IrO(Se2O5)(SeO3) (Cc) was studied in r2SCAN+rVV10, where its field gradient Vzz (Ir) equals -16.9 ×10²¹ V/m², its field gradient's asymmetry (Ir) equals 0.66, its quadrupole coupling size (Ir) equals 334 MHz and its highest NQR line (Ir) equals 179 MHz.
Within r2SCAN meta-GGA, intermetallic SrAu2Sn2 (I4/mmm, No. 139) is found to have a field gradient Vzz (Au) of -12.0 ×10²¹ V/m² and a field gradient's asymmetry (Au) of 0.00.
Within r2SCAN meta-GGA, rubidium mercury oxide (Rb4Hg2O) (C2/m, No. 12) is found to have a field gradient Vzz (Hg) of -6.51 ×10²¹ V/m², a field gradient's asymmetry (Hg) of 0.98, a quadrupole coupling size (Hg) of 60.9 MHz and a highest NQR line (Hg) of 35.0 MHz.
calcium iridium indium nitride (Ca2IrInN) (P4/mmm, No. 123) was studied in r2SCAN meta-GGA, where its field gradient Vzz (Ir) equals -38.9 ×10²¹ V/m² and its field gradient's asymmetry (Ir) equals 0.00.
Within r2SCAN+rVV10, platinum rhodium telluride (Pt2RhTe6) (P-31m, No. 162) is found to have a field gradient Vzz (Pt) of 8.32 ×10²¹ V/m² and a field gradient's asymmetry (Pt) of 0.00.
Within r2SCAN meta-GGA, intermetallic Ba4Pt2Au (I-42d, No. 122) is found to have a field gradient Vzz (Pt) of -11.8 ×10²¹ V/m² and a field gradient's asymmetry (Pt) of 0.51.
mercury cadmium selenide (HgCd3Se4) (Pmn2_1, No. 31) was studied in r2SCAN+rVV10, where its field gradient Vzz (Hg) equals -0.32 ×10²¹ V/m², its field gradient's asymmetry (Hg) equals 0.42, its quadrupole coupling size (Hg) equals 3.02 MHz and its highest NQR line (Hg) equals 1.55 MHz.
Within r2SCAN+rVV10, potassium yttrium mercury chloride (KYHgCl6) (P-31c, No. 163) is found to have a field gradient Vzz (Hg) of 0.50 ×10²¹ V/m², a field gradient's asymmetry (Hg) of 0.00, a quadrupole coupling size (Hg) of 4.72 MHz and a highest NQR line (Hg) of 2.36 MHz.
intermetallic SrPd2Pt3 (P6/mmm, No. 191) was studied in r2SCAN meta-GGA, where its field gradient Vzz (Pd) equals -3.34 ×10²¹ V/m².
intermetallic Sc3Hf2In3 (Immm, No. 71) was studied in r2SCAN meta-GGA, where its field gradient Vzz (Hf) equals -13.7 ×10²¹ V/m², its field gradient's asymmetry (Hf) equals 0.81, its quadrupole coupling size (Hf) equals 1119 MHz and its highest NQR line (Hf) equals 223 MHz.
intermetallic Mg4Pd2CuAu (R-3m, No. 166) was studied in r2SCAN meta-GGA, where its field gradient Vzz (Au) equals -0.94 ×10²¹ V/m², its field gradient's asymmetry (Au) equals 0.00, its quadrupole coupling size (Au) equals 12.4 MHz and its highest NQR line (Au) equals 6.22 MHz.
intermetallic La5Ir2In (I4/mcm, No. 140) was studied in r2SCAN meta-GGA, where its field gradient Vzz (Ir) equals 8.74 ×10²¹ V/m², its field gradient's asymmetry (Ir) equals 0.67, its quadrupole coupling size (Ir) equals 173 MHz and its highest NQR line (Ir) equals 92.5 MHz.
Within r2SCAN meta-GGA, intermetallic Y5PtAg2 (Pbam, No. 55) is found to have a field gradient Vzz (Pt) of 39.2 ×10²¹ V/m² and a field gradient's asymmetry (Pt) of 0.16.
Within r2SCAN meta-GGA, intermetallic Pt2Cu5Al (Pbam, No. 55) is found to have a field gradient Vzz (Pt) of -7.68 ×10²¹ V/m² and a field gradient's asymmetry (Pt) of 0.33.
Within r2SCAN meta-GGA, intermetallic MgAu4Zn3 (P4/mmm, No. 123) is found to have a field gradient Vzz (Au) of 3.33 ×10²¹ V/m² and a field gradient's asymmetry (Au) of 0.64.
intermetallic Mg2PdAu4Zn (P4/mmm, No. 123) was studied in r2SCAN meta-GGA, where its field gradient Vzz (Au) equals -8.43 ×10²¹ V/m² and its field gradient's asymmetry (Au) equals 0.60.
hafnium osmium hydride (Hf2OsH2) (I4/mmm, No. 139) was studied in r2SCAN meta-GGA, where its field gradient Vzz (Hf) equals 1.51 ×10²¹ V/m², its quadrupole coupling size (Hf) equals 123 MHz, its highest NQR line (Hf) equals 26.3 MHz, its field gradient Vzz (Os) equals -10.3 ×10²¹ V/m² and its field gradient's asymmetry (Os) equals 0.00.
intermetallic Ni2PtCu (I4/mmm, No. 139) was studied in r2SCAN meta-GGA, where its field gradient Vzz (Pt) equals 0.21 ×10²¹ V/m² and its field gradient's asymmetry (Pt) equals 0.00.
intermetallic LaPdAuSn2 (P2_1/m, No. 11) was studied in r2SCAN meta-GGA, where its field gradient Vzz (Au) equals -3.88 ×10²¹ V/m², its field gradient's asymmetry (Au) equals 0.04, its quadrupole coupling size (Au) equals 51.3 MHz and its highest NQR line (Au) equals 25.6 MHz.
intermetallic VFePdPt (I-4m2, No. 119) was studied in r2SCAN meta-GGA, where its field gradient Vzz (Pt) equals -1.61 ×10²¹ V/m² and its field gradient's asymmetry (Pt) equals 0.00.
Within r2SCAN meta-GGA, intermetallic Ca8Pt2Cu (Cm, No. 8) is found to have a field gradient Vzz (Pt) of -14.2 ×10²¹ V/m² and a field gradient's asymmetry (Pt) of 0.20.
Within r2SCAN meta-GGA, intermetallic Pd4Pt3Ag (C2/m, No. 12) is found to have a field gradient Vzz (Ag) of 0.58 ×10²¹ V/m².
Within r2SCAN meta-GGA, lutetium iridium silicide (Lu5Ir4Si10) (P4/mbm, No. 127) is found to have a field gradient Vzz (Ir) of -8.75 ×10²¹ V/m², a field gradient's asymmetry (Ir) of 0.44, a quadrupole coupling size (Ir) of 173 MHz and a highest NQR line (Ir) of 89.1 MHz.
intermetallic MnPt2Au6 (C2/m, No. 12) was studied in r2SCAN meta-GGA, where its field gradient Vzz (Pt) equals -5.30 ×10²¹ V/m² and its field gradient's asymmetry (Pt) equals 0.03.